[scalar-relativistic CCSD(T)] isolated neutral He–Ge diatomic system, lowest electronic state found, relative to the separate atoms (remark: not checked against measurements): interatomic potential at 0.07 Å = 7811.9 eV, interatomic potential at 0.1 Å = 4582.5 eV, interatomic potential at 0.125 Å = 3201.3 eV, interatomic potential at 0.15 Å = 2336.0 eV, interatomic potential at 0.2 Å = 1339.8 eV, interatomic potential at 0.25 Å = 823.5 eV
[GGA-PBEsol] 4-atom aluminum nucleus on clean TiN(111) (Ti-terminated), lowest heaped or upright form (remark: the program warned about an electronic state; the slab's magnetism may be an artefact): shortest Al-Al internuclear distance in the cluster = 2.55 Å, distance to the nearest surface Ti atom = 2.64 Å, Q_Bader of the cluster = -1.20 e, Hirshfeld-partitioned net spin moment on the supported cluster = 0.0 μ_B, cluster/support interaction energy with the isolated cluster kept at its adsorbed geometry (positive for attraction) = 9.19 eV
[transition-state theory on RPBE//r²SCAN+rVV10] bare rutile-phase TiO2(110) slab, etch step Br2(g) → Br (on 1 O) + Br (on 1 Ti) (Br2 breaking its Br-Br bond), 1.15 nm² cell (remark: not checked against measurements; sensitive to the slab's thickness): log10 of the reaction rate per free site (s⁻¹) from the gas at 1 Torr and 25 °C = -18.4, log10 of the reaction rate per free site (s⁻¹) from the gas at 1 Torr and 250 °C = -9.8, log10 of the reaction rate per free site (s⁻¹) from the gas at 1 Torr and 600 °C = -5.1
[HISS] model 2 of the a-SiO2/a-InGaZnO4 interface with a nearby oxygen vacancy, 6.4 Å into the amorphous InGaZnO4 from interface 2, total charge 0, reaction: the O vacancy + H2 → 2 H on its cations (remark: one path at one site in one model; an end point may not be fully relaxed; not checked against measurements): EFS − E(site⁰) − E(H2, gas) = 0.28 eV
[HSE06 on r²SCAN geometries] amorphous In-Ga-Zn oxide (In:Ga:Zn = 1:3:2), O atom (of a hydroxyl; neighbours Ga at 1.88 Å (which has 4 O), In at 2.14 Å (5 O); H at 1.007 Å; 1.01 Å from the defect) at interstitial H (charge +1; as a hydroxyl; nearest metals Ga at 2.4 Å, In at 2.7 Å, In at 2.7 Å, Ga at 3.0 Å and Zn at 3.3 Å) (remark: such values missed their lab check; a learned potential made the glass): electric quadrupole coupling constant C_Q of the O-17 nucleus = 6.02 MHz, quadrupolar asymmetry parameter ηQ = 0.54
[HISS] V_O in low-density a-InGaZnO4 (4.75 g/cm³), 168-atom sample no. 7, Fermi level at the conduction band minimum, against ½O2 (remark: a learned potential made the glass; not checked against measurements): formation energy E^f[X^q] of the lowest-energy site, q = +2 = 4.01 eV, formation energy E^f[X^q] of the lowest-energy site, q = 0 = 3.01 eV
[r2SCAN meta-GGA] one F atom replacing one O atom in amorphous In-Ga-Zn oxide (In:Ga:Zn atomic ratio 2:1:2), at an O site originally bonded to Zn at 1.98 Å, In at 2.08 Å, In at 2.09 Å (remark: a learned potential made the glass; not checked against measurements; one site in one model): energy change on filling the oxygen vacancy from ½F2 (charge 0 before and +1 after, Fermi level at the conduction band edge, negative if favourable) = -4.97 eV, energy change on filling the oxygen vacancy from ½F2 (charge +2 before and +1 after, Fermi level at the conduction band edge, negative if favourable) = -4.25 eV
[r²SCAN+rVV10] tetragonal (P42/nmc) Hf0.5Zr0.5O2 with Sc on 3.12% of the cation sites and Ta on 3.12% of the cation sites, stress-free, one quasi-random Hf15Zr15ScTaO64 cell: average transverse effective charge Z*T of Sc = 4.05 e, average transverse effective charge Z*T of Hf = 5.33 e, average transverse effective charge Z*T of Zr = 5.40 e, average transverse effective charge Z*T of Ta = 6.20 e, average transverse effective charge Z*T of O = -2.68 e
[r²SCAN+rVV10] polar Pca2₁ phase of Hf0.5Zr0.5O2 with 6.25 cat.% Al and compensating vacancies on 1.56% of O sites, clamped to the polar phase's (111) plane at +1% biaxial strain, in its own lowest orientation, one quasi-random Hf15Zr15Al2O63 cell: ECN(Al) = 5.1, average bond length lav of Al = 1.914 Å, ECN(Hf) = 6.5, average bond length lav of Hf = 2.128 Å, ECN(Zr) = 6.5, average bond length lav of Zr = 2.138 Å
[rev-vdW-DF2//r²SCAN+rVV10] fluorinated monoclinic HfO2(-111), with 18.3 F per nm², reaction HfBr* + F* + HBr(g) → HfBr2* + HF(g) at a top Hf atom (originally bonded to already come out onto the surface, 6.3 Å from its site, and has 6 F), in a rebuilt form of the surface, 1.31 nm² cell (remark: not checked against measurements; the surface has many rebuilt forms, and lower ones may exist; the surface is metastable, as it has a lower form): reaction energy of ligand uptake = 0.29 eV
[r²SCAN with semicore states] amorphous mixed oxide of indium, gallium and zinc in the atomic proportions 10:1:1, O atom (bonded to 3 In and 1 Zn at 1.95 to 2.23 Å) (the higher in coupling of 2 such), defect-free, quenched sample 2 (remark: such values missed their lab check; a learned potential made the glass): electric quadrupole coupling constant C_Q of the O-17 nucleus = -0.53 MHz
[r²SCAN + T-matrix and Boltzmann transport] zinc-blende GaAs in F-43m, W on Ga's site, charge +1, 2 unpaired electrons, no free-carrier scattering (remark: this method missed its lab check on dopants that give free carriers; the defect's scattering is probably a little low; leaves out scattering by the defect's spin or reorientation): κ_lat(300 K) at a defect concentration of 1×10¹⁷ cm⁻³ = 42.5 W/(m K), κL at 300 K with 1 × 10¹⁸ defects/cm³ = 42.2 W/(m K), lattice thermal conductivity at 300 K for a defect concentration of 1 × 10¹⁹ cm⁻³ = 39.1 W/(m K), lattice thermal conductivity κL (300 K, 1e20 defects/cm³) = 26.0 W/(m K), lattice thermal conductivity κL (300 K, 1e21 defects/cm³) = 10.3 W/(m K)
[r²SCAN+rVV10] thiophene adsorbed on fluorinated monoclinic HfO2(-111), with 18.3 F per nm², coverage 0.76 per nm², intact (remark: not checked against measurements; the surface is metastable, as it has a lower form; a bond of the surface opens): E_ads (negative for stable adsorption) = -0.63 eV
[LAK on r²SCAN geometries] amorphous In-Ga-Zn oxide (In:Ga:Zn = 1:2:1), O atom (bonded to 3 In; 2.39 Å from the defect) at interstitial H (charge -1; as H on metal; nearest metals Ga at 1.7 Å, In at 2.1 Å, In at 2.4 Å, Zn at 2.8 Å and In at 3.0 Å) (remark: such values missed their lab check; a learned potential made the glass; usually not the lowest form at this charge; includes a lasting rearrangement of the glass): electric quadrupole coupling constant C_Q of the O-17 nucleus = 5.73 MHz
[r²SCAN+rVV10] GaN(0001), with OH on three in four of the top Ga atoms and H2O on the rest, after adsorbing 3.8 HF per nm², removal of one surface atom as NH3(g), 1.05 nm² cell (remark: not checked against measurements; a rebuilt layer, which a real surface needn't reach; an upper bound; the polar slab has an unscreened field; the starting surface has a lower form): lowest removal energy found among the sites, with any ligands supplied by the surface = 1.49 eV
[harmonic transition-state theory on RPBE//rev-vdW-DF2] Rh(CH3)(PF3)2* + H* → Rh(PF3)2* + CH4* step on the (211) surface of Rh (remark: the barrier may be far too high, as the path may not begin at the reactant's lowest pose): log10 of the forward rate constant in site⁻¹ s⁻¹ at 200 °C and unit coverages = 3.0, log10 of the forward rate constant in site⁻¹ s⁻¹ at 300 °C and unit coverages = 4.8, log10 of the forward rate constant in site⁻¹ s⁻¹ at 400 °C and unit coverages = 6.1, 300 °C reverse rate constant per site at unit coverages, log10(k/s⁻¹) = -4.1
[PW6B95-D3(BJ)//ωB97X-D3(BJ)] the reactant complex of the gas-phase insertion IrCl(CO)3 + SiCl2 → Ir(SiCl3)(CO)3, singlet (remark: not checked against measurements): ΔH(298 K) relative to separated reactants = -84.7 kJ/mol
[r²SCAN + T-matrix and Boltzmann transport] β-gallium sesquioxide, substitutional niobium impurity at the gallium site (Nb_Ga), octahedral Ga site, charge +2, no free-carrier scattering, 1e20 defects/cm³, 300 K, relaxation-time approximation (remark: this method missed its lab check on dopants that give free carriers; the defect's scattering is probably a little low): ν at 50% cumulative κL = 2.0 THz, phonon MFP at 50% thermal conductivity accumulation = 86 nm
[LAK + Boltzmann transport with a constant mean free path] Ca3Ir4Si4 in I-43m, r2SCAN structure (remark: not checked against measurements): transverse ordinary magnetoresistance Δρ/ρ0 (three-axis mean, B × mean free path = 100 T·nm) = 2.5 %, transverse ordinary magnetoresistance Δρ/ρ0 (three-axis mean, B × mean free path = 1000 T·nm) = 63 %, orbital magnetoresistance with field parallel to current (average of three axes, B times mean free path = 100 T nm) = 1.7 %, orbital magnetoresistance with field parallel to current (average of three axes, B times mean free path = 1000 T nm) = 33 %
[a collision-limit estimate on ωB97M-V//PBE0-D3(BJ)] the gas-phase reaction Bi(nPr)3 → Bi(nPr)2 + nPr (remark: not checked against measurements): maximum possible log10 k∞ at 200 °C, k∞ in s⁻¹ = -1.5, maximum possible log10 k∞ at 300 °C, k∞ in s⁻¹ = 2.4, maximum possible log10 k∞ at 400 °C, k∞ in s⁻¹ = 5.1
[r²SCAN ΔSCF on r²SCAN+rVV10 geometries] bare Ru(0001), O atom (in C4CrO4; bonded to C, and to Ru of the surface; O-C 1.21 Å, O-surface Ru 2.24 Å) of reacted Cr(CO)6 (split into C4CrO4 (on Ru) and 2 × CO (on Ru)), coverage 0.99 per nm² (remark: its lab check passed, but had no case like this; other products may be lower): O 1s binding energy (referenced to the Fermi level, calibrated to one measured line) = 531.34 eV
[PBEsol on HSE06 geometries] monoclinic ZrO2 in P21/c, vacancy of O next to a vacancy of O, charge +1, spin 1/2, on the O site with 4 Zr at a mean 2.21 Å and the O site with 3 Zr at a mean 2.09 Å, about C1 symmetry, nucleus: Zr with 6 O at 2.03 to 2.26 Å, with the most spin (remark: hardly checked against measurements for such a metal; much of the isotropic part may be the PAW potential's error; the isotropic part is numerically unsure by about 3 MHz; the orbital term is left out, and may be large; the isotropic part lacks core polarization): isotropic component of the ⁹¹Zr hyperfine tensor = -69.5 MHz
[ωB97X-D3(BJ)] the gas-phase protolysis Ru(C2H5)Cp(CO)2 + N2H4 → Ru(NH2NH)Cp(CO)2 + C2H6: entropy of activation at 298 K with respect to the free reactants (singlet channel, 1 bar standard state) = -174.3 J/(mol K), zero-point vibrational energy contribution to the enthalpy of activation from separated reactants along the singlet path = -11.2 kJ/mol
[harmonic transition-state theory on r²SCAN+rVV10//rev-vdW-DF2] reaction Mo(Cp)* → Mo(cyclo[CCHCHCHCH])* + H* on Si-terminated tetragonal MoSi2(112) (remark: the same calculation in rev-vdW-DF2 missed its lab check on barriers): log10(kf/s⁻¹) at 200 °C = -9.4, log10(kf/s⁻¹) at 300 °C = -5.5, log10(kf/s⁻¹) at 400 °C = -2.8, 300 °C reverse rate constant per site at unit coverages, log10(k/s⁻¹) = -5.0
[scalar-relativistic LDA] isolated neutral Na–Ba diatomic system, lowest electronic state found, classical scattering by the repulsive part of the potential, by centre-of-mass energy (remark: not checked against measurements): transport cross section at 100 eV = 3.92 Å², transport cross section at 300 eV = 2.23 Å², transport cross section at 1000 eV = 1.12 Å², transport cross section at 3000 eV = 0.526 Å²
[r²SCAN+rVV10] HBr/Cu(100), clean surface, coverage 0.99 per nm², intact (remark: at best metastable, as a reacted form is lower in r2SCAN+rVV10): shortest interfacial Br-Cu bond, adsorbate Br to substrate Cu = 3.11 Å, largest Br-H bond length change, adsorbed minus free molecule = 0.021 Å
[DD-r²SCAN] 4H-SiC in P63mc, Si on C's site, in its lowest form at each charge (remark: not checked against measurements): relaxation volume in charge state +1 with the Fermi level at the valence band maximum = 14.6 Å^3, relaxation volume in charge state +1 with the Fermi level at the conduction band minimum = 15.1 Å^3, dΔE_f/dε for (001) in-plane biaxial strain (positive in tension), q = +1, εF = 0 at the VBM = -381 meV/%, rate of change of the formation energy with uniaxial-stress tensile strain along [100], q = +1, Fermi energy at the valence band edge, lowest value over orientations = -203 meV/%, formation energy change per unit tensile strain under [100] uniaxial stress, highest value over orientations, q = +1, EF at the valence band maximum = -126 meV/%
[DD-RSH-CAM] 1T-HfS2 in P-3m1, Ge on Hf's site (remark: a charge may not be stable): zero-phonon transition energy for hole capture by the q = -1 defect = 1.36 eV, dFC (hole capture, initial charge state -1) = 0.39 eV, average vibrational quantum for hole capture by a center of charge -1 = 35 meV, lower limit on the Huang–Rhys factor for hole capture by a center of charge -1 = 11.1, classical hole capture barrier from the configuration coordinate diagram (initial charge -1) = 0.61 eV, free-to-bound emission peak (radiative hole capture, initial q = -1) = 0.97 eV
[LAK on r²SCAN geometries] β-Ga2O3:Sn (C2/m, [Sn] = 9.5×10²⁰ cm⁻³, on 2.5% of Ga sites), periodic array of neutral dopants, site beside 6 O, at the undoped r2SCAN lattice, no spin-orbit coupling (remark: the same calculation in HSE06 missed its lab check): shift of the absorption onset to higher energy on filling the rigid bands of the undoped host with as many electrons = 1.027 eV, optical effective mass of the undoped host in the rigid-band approximation at the same electron concentration = 0.427 m_0, bare plasma energy for the same number of electrons in the rigid bands of the undoped host = 1.75 eV
[LC-ωPBE-D3(BJ)/SMD//B3LYP-D4] oxidation of the Si–Ge bond in the SiGe cluster model SiHF2-GeH3 by HO2⁻ in water, 3 further explicit waters, etchant at 1 mol/L, multistep oxidation (remark: this method missed its lab check; the change with temperature is unreliable; ωB97M-V's barriers for Ge and SiGe are far above those from measured etch rates): base-10 logarithm of the per-bond Eyring rate in s⁻¹ at 80 °C and an etchant concentration of 1 mol L⁻¹ = 4.5
[r²SCAN + Landauer transport] C interstitial at the asymmetric Σ75 (3 -4 0)/(2 -11 10) grain boundary in bcc Mo (52.2°), site ranked 26 of 140 from the most stable by a learned potential, 0.67 solute atoms per nm² (remark: this method missed its lab check on pure metals' clean boundaries): additional specific resistance due to the solute = 0.010 fΩ m², specific resistance (resistance × area) = 0.955 fΩ m², average probability that an electron coming from the (3 -4 0) grain is reflected = 53.3 %, average probability that an electron coming from the (2 -11 10) grain is reflected = 52.6 %, areal Landauer conductance = 0.5544 ×10¹⁵ S/m²
[transition-state theory with Eckart tunneling on PBE0-D3(BJ)//ωB97X-D3(BJ)] vapor-phase conversion of Nb(CH3)3Cl2 and AlH3 into NbH(CH3)2Cl2 and AlH2(CH3) by exchange of ligands (remark: not checked against measurements; overstated, as the saddle lies below the reactants): log10(k∞/cm³ molecule⁻¹ s⁻¹) at 100 °C = -9.4, log10(k∞/cm³ molecule⁻¹ s⁻¹) at 200 °C = -9.3, log10(k∞/cm³ molecule⁻¹ s⁻¹) at 300 °C = -9.3, log10(k∞/cm³ molecule⁻¹ s⁻¹) at 400 °C = -9.5